Mg-Zn-Al compound Mg3ZnAl3 (P6_3/m, No. 176) / PET-MAD-S 1.6 (machine-learned potential) / GH 16.48 GPa / Young's modulus (Voigt–Reuss–Hill average) 44.85 GPa / C11 70.51 GPa / C12 50.24 GPa / C13 35.78 GPa / C33 99.82 GPa